Simulation summary

crystal; system; functional; result
otherwise clean Si(001)-2×1; "reaction CH2* → CH* + H* (decomposition of an adsorbed fragment; the group's H moves to a surface Si atom that is bonded to its site) bridging neighbouring atoms of two dimers in one row (Si and Si), 2.36 nm² cell"; r²SCAN+rVV10; zero-point correction to the activation barrier -0.17 eV
α-cristobalite SiO₂(101) with 4.9 single Si-OH groups per nm²; "reaction Ge-O-H* + Hf(NMe2)4 → Ge-O-Hf(NMe2)3* + HNMe2 (next cycle's ligand exchange; following O-H* + GeCl4 → O-GeCl3* + HCl and then O-GeCl3* + H2O → O-GeCl2(OH)* + HCl and then O-GeCl2(OH)* + H2O → O-GeCl(OH)2* + HCl and then O-GeCl(OH)2* + H2O → O-Ge(OH)3* + HCl; the grafted Ge is bonded to one O of the surface), A = 1.63 nm² per surface cell"; r²SCAN+rVV10; "zero-point correction to the activation barrier (from the adsorbed state) -0.13 eV; zero-point correction to the transition-state energy (relative to the separated reactants) -0.09 eV; zero-point correction to the adsorption energy before reaction 0.04 eV"